With ωB97X-D3(BJ), we obtain for gaseous TaCl4(NEtMe)⁻ (doublet, anion of: tetrachloro(ethylmethylamido)tantalum) a maximum Hirshfeld spin population on a single Cl atom of 0.06 and a Hirshfeld spin population on the NEtMe ligand of 0.07.

With ωB97X-D3(BJ), we obtain for gaseous ZrCl4(CO)⁺ (doublet, cation of: carbonyltetrachlorozirconium) a maximum Hirshfeld spin population on a single Cl atom of 0.50 and a spin population (Hirshfeld) of coordinated CO of 0.00.

With ωB97X-D3(BJ), we obtain for gaseous TaCl5(NH3)⁺ (doublet, cation of: amminepentachlorotantalum) a maximum Hirshfeld spin population on a single Cl atom of 0.50 and a Hirshfeld ρ$_{spin}$(NH3) of 0.00.

With ωB97X-D3(BJ), we obtain for gaseous SnCl2(PMe3)⁻ (doublet, anion of: dichloro(trimethylphosphine)tin) a maximum Hirshfeld spin population on a single Cl atom of 0.05 and a spin population on PMe₃ (Hirshfeld) of 0.12.

Calculations on gaseous TaCl5(NCMe)⁻ (doublet, anion of: (acetonitrile)pentachlorotantalum) with ωB97X-D3(BJ) yield a maximum Hirshfeld spin population on a single Cl atom of 0.07 and a Hirshfeld spin population on the acetonitrile ligand of 0.08.

With ωB97X-D3(BJ), we obtain for gaseous SnCl4(py)⁻ (doublet, anion of: tetrachloro(pyridine)tin) a maximum Hirshfeld spin population on a single Cl atom of 0.19 and a Hirshfeld spin population on the pyridine ligand of 0.05.

Calculations on gaseous ScCl3(CO)⁻ (doublet, anion of: carbonyltrichloroscandium) with ωB97X-D3(BJ) yield a maximum Hirshfeld spin population on a single Cl atom of 0.03 and a spin population (Hirshfeld) of coordinated CO of 0.57.

Calculations on gaseous InCl3(OH2)⁺ (doublet, cation of: aquatrichloroindium) with ωB97X-D3(BJ) yield a maximum Hirshfeld spin population on a single Cl atom of 0.50 and a Hirshfeld spin population on the aqua ligand of 0.0.